Calculated properties

compound; case; method; remark; result
amorphous InGaZnO4 generated with a cooling rate of 270 K/ps; "In atom (bonded to 6 O; to 5 O without the defect; 2.91 Å from the defect) at interstitial H (charge -1; as a hydroxyl; nearest metals Zn at 2.1 Å, Ga at 2.3 Å, Ga at 2.5 Å, In at 2.9 Å and In at 3.2 Å)"; r²SCAN; "such values missed their lab check, which had only other elements; a learned potential made the glass; metals trap two of the electrons, and in HSE06 such forms are almost never as stable as charge +1; includes a lasting rearrangement of the glass"; "¹¹⁵In NMR quadrupolar coupling parameter C_Q 148 MHz; ηQ 0.89"
bare Si(001)-2×1; band of the Si-H stretch of SiH2 bonded to two Si (2 modes per cell) at the reacting site after the step Si2H6(g) → Si2H5* + H* (at the two atoms of one dimer (bare Si and bare Si)), 2.4 nm² surface cell; r²SCAN+rVV10; "not checked against measurements; this method's intensities are noisy on Si and Ge, and weak ones by twofold or more; the product may have lower forms"; out-of-plane IR intensity per cell 9.2 km/mol
O vacancy in the interfacial region of orthorhombic Hf0.5Zr0.5O2(100) on amorphous SiO2; site 1.8 Å inside orthorhombic Hf0.5Zr0.5O2, counted from interface 1, coordinated to 2 Hf and 1 Zr; HSE; "one site in one model; this method missed its lab check"; "ε(0/-2) above the valence band of orthorhombic-phase Hf0.5Zr0.5O2 5.14 eV; transition level below conduction band of orthorhombic Hf0.5Zr0.5O2 (0/-2) 0.42 eV; Et − Ev (0/-2), a-SiO2 5.73 eV; E_CBM(a-SiO2) − ε(0/-2) 1.74 eV"
Si2H6 adsorbed on the (0001) face of β-Si3N4 carrying 6.0 × 10¹⁴ cm⁻² OH and 6.0 × 10¹⁴ cm⁻² NH; undissociated, 0.67 molecules/nm²; rev-vdW-DF2//r²SCAN+rVV10; "not checked against measurements; the surface is metastable, as it has a lower form"; E_slab+ads − E_slab − E_ads,free -0.32 eV
unsupported (001) nanosheet comprising 6 cationic layers of orthorhombic Pca21-HfO2; polar axis: c, cell: 1x2 (52 Å²), adsorbates: OH⁻ (positive face) and H⁺ (negative face), pairs per cell: 3; HSE06 on r²SCAN+rVV10 geometries; "not checked against measurements; includes the effect of the field from its faces' net charge"; "slab energy in excess of the bulk crystal and free H2O at 0 K, divided by the total area of both surfaces 0.804 J/m^2; energy above the monoclinic bulk (space group P21/c), with H2O referenced to the free molecule at 0 K 291.6 meV per cation"
SiClF3 adsorbed on Si-terminated CoSi2(111); -; optB88-vdW//rev-vdW-DF2; the same calculation in rev-vdW-DF2 missed its lab check; "chemisorption or physisorption energy (negative if bound) -0.34 eV; E_f (vs. HF(g), SiH4(g), HCl(g), H2(g)) -5.16 eV"
electron-induced dipolar dissociation of gaseous MoH(CO)5 into H⁻ and Mo(CO)5⁺; -; PBE0-D3(BJ)//ωB97X-D3(BJ); not checked against measurements; thermochemical threshold at 0 K 9.21 eV
bare Ir(111); "surface Ir atom (bonded to 9 Ir, and to Mo of the adsorbate; 0.1 Å above the adsorbate-free surface's top heavy atom; one of 2 alike) beside the adsorbed product of the step MoO2Cl* → MoO2* + Cl* (earlier: MoO2Cl2 dissociates at its bond to Cl), coverage 0.98 per nm²"; r²SCAN+rVV10; the product may have lower forms; "minimum Ir–Ir bond length 2.62 angstrom; upper end of the Ir–Ir bond-length range 2.86 angstrom; distance from surface Ir to the bonded Mo atom of the adsorbate 2.48 angstrom"